{"formula": "an O vacancy near the interface of amorphous La2O3 on amorphous SiO2", "case": "6.0 Å into the amorphous SiO2 from interface 1", "xc": "HISS", "remark": "one site in one model; the same calculation in HSE06 missed its lab check", "Fermi level above the amorphous La2O3 VBM at which charge states +2 and 0 have equal formation energy [eV]": 0.72}